First-principles data

* cleavage of the Ge–O bond by HCl in water for the Ge(SiH3)3-OH cluster model of SiGe, associative mechanism, 3 additional explicit waters, preformed etchant complex at 1 mol/L: r2SCAN-D4/SMD//B3LYP-D4 (remark: this method missed its lab check) Gibbs free energy barrier at 25 °C (largest rise from the reactants or any preceding minimum) 32.9 kJ mol⁻¹, common logarithm of the transition-state theory (TST) rate per bond per second with 1 molar pre-associated etchant at 25 °C 7.0
* aqueous cleavage of the Si-O bond of Si(CH3)(OH)2-OSiH3 (a cluster model of a low-k organosilicate) by water (helped by F⁻), 3 additional explicit water molecules, 1 M etchant, associative mechanism: LC-ωPBE-D3(BJ)/SMD//B3LYP-D4 (remark: this method missed its lab check) Gibbs free energy barrier at 25 °C (largest rise from the reactants or any preceding minimum) 91.2 kJ mol⁻¹, lg(k/s⁻¹) per bond from Eyring theory at 25 °C and c(etchant) = 1 mol/L -3.2
* aqueous-phase Si–C bond cleavage by H2O in a Si(OH)3-CH3 cluster model of low-k organosilicate glass, no further explicit waters, etchant at 1 mol/L, an alternative to the lowest path found, dissociative path: ωB97M-V/SMD//B3LYP-D4 (remark: this method missed its lab check) Gibbs free energy barrier at 25 °C (largest rise from the reactants or any preceding minimum) 228.0 kJ mol⁻¹
* the aqueous cleavage of the Ge-Ge bond of GeH2-Ge on an edge of a ten-atom cage cut from germanium and capped with H, as on a (100) face (a cluster model of germanium) by HF, 3 further explicit waters, etchant at 1 mol/L, an alternative to the lowest path found, direct path with no adduct: ωB97M-V/SMD//B3LYP-D4 (remark: this method missed its lab check; ωB97M-V's barriers for Ge and SiGe are far above those from measured etch rates) Gibbs free energy barrier at 25 °C (largest rise from the reactants or any preceding minimum) 166.4 kJ mol⁻¹
* H2O2/NH3 oxidation of the Si-H bond in the SiGe cluster model Si(GeH3)3-H, in water, microsolvated by 3 additional waters, 1 M etchant with its components preassociated, oxidation via a stepwise route: ωB97M-V/C-PCM//B3LYP-D4 (remark: this method missed its lab check; probably too high, as this functional overestimates saddles with a long O-O bond) Gibbs free energy barrier at 25 °C (largest rise from the reactants or any preceding minimum) 125.6 kJ mol⁻¹, common logarithm of the transition-state theory (TST) rate per bond per second with 1 molar pre-associated etchant at 25 °C -9.2
* the aqueous oxidation of the Ge-H bond of Ge(GeH3)F2-H (a cluster model of germanium) by peracetic acid, 3 further explicit waters, etchant at 1 mol/L, an alternative to the lowest path found, one-step oxidation: PBE0-D3(BJ)/SMD//B3LYP-D4 (remark: this method missed its lab check; ωB97M-V's barriers for Ge and SiGe are far above those from measured etch rates) Gibbs free energy barrier at 25 °C (largest rise from the reactants or any preceding minimum) 107.6 kJ mol⁻¹
* the aqueous cleavage of the Ta-N bond of TaO(OH)2-NHTaO(OH)2 (a cluster model of the oxidised surface of a nitride of Ta) by HF2⁻, 3 further explicit waters, etchant at 1 mol/L, a path on which the metal first binds the new group: PBE0-D3(BJ)/SMD//B3LYP-D4 (remark: this method missed its lab check; the metal has fewer neighbors than in many solids, so may react far more easily than its film; the metal may hold too few waters; ωB97M-V's barriers on metals are below measured ones; forms with a further bridge, which can be much lower, were left out) Gibbs free energy barrier at 25 °C (largest rise from the reactants or any preceding minimum) 43.1 kJ mol⁻¹, lg(k/s⁻¹) per bond from Eyring theory at 25 °C and c(etchant) = 1 mol/L 5.2
* hydrolysis of the In–O bond in the In2O3 cluster model InF2(H2O)-OIn(OH)2(H2O) by H2O in aqueous solution, extra explicit H2O: 3, medium: pure water, reaction: hydrolysis: r2SCAN-D4/SMD//B3LYP-D4 (remark: this method missed its lab check; the metal has fewer neighbors than in many solids, so may react far more easily than its film; the metal may hold too few waters; ωB97M-V's barriers on metals are below measured ones; forms with a further bridge, which can be much lower, were left out) Gibbs free energy barrier at 25 °C (largest rise from the reactants or any preceding minimum) 40.8 kJ mol⁻¹, log10 of the reaction rate per bond in 1/s from the Eyring equation for pure water at 25 °C 5.6
* reaction in which water, assisted by HF, cleaves the Ge–F bond of [GeF4-F]⁻ in aqueous solution, 3 additional explicit water molecules, 1 M etchant, associative mechanism: PBE0-D3(BJ)/SMD//B3LYP-D4 (remark: this method missed its lab check) Δ‡G at 25 °C (greatest increase from the reactants or any preceding local minimum, counting those off the path) 67.0 kJ mol⁻¹, lg(k/s⁻¹) per bond from Eyring theory at 25 °C and c(etchant) = 1 mol/L 1.1
* the aqueous cleavage of the Si-Sb bond of Si(OH)3-SbH2 (a cluster model of antimony-doped silicon) by OH⁻, 3 further explicit waters, etchant at 1 mol/L, associative path: PBE0-D3(BJ)/SMD//B3LYP-D4 (remark: this method missed its lab check) Gibbs free energy barrier at 25 °C (largest rise from the reactants or any preceding minimum) 57.8 kJ mol⁻¹, lg(k/s⁻¹) per bond from Eyring theory at 25 °C and c(etchant) = 1 mol/L 2.7
* the aqueous oxidation of the Si-Si bond of SiH2(OH)-SiH3 (a cluster model of silicon) by H2O2 with NH3, 3 further explicit waters, etchant at 1 mol/L, its parts already together, multistep oxidation: r2SCAN-D4/SMD//B3LYP-D4 (remark: this method missed its lab check) Gibbs free energy barrier at 25 °C (largest rise from the reactants or any preceding minimum) 29.0 kJ mol⁻¹, common logarithm of the transition-state theory (TST) rate per bond per second with 1 molar pre-associated etchant at 25 °C 7.7
* combined attack of H3PO4 and H3O⁺ on a SiF3-OSi(OH)3 cluster representing SiO2 with Si–O bond rupture in aqueous medium, associative mechanism, not the lowest pathway located, 3 additional explicit waters, preformed etchant complex at 1 mol/L: PBE0-D3(BJ)/SMD//B3LYP-D4 (remark: this method missed its lab check) Gibbs free energy barrier at 25 °C (largest rise from the reactants or any preceding minimum) 57.4 kJ mol⁻¹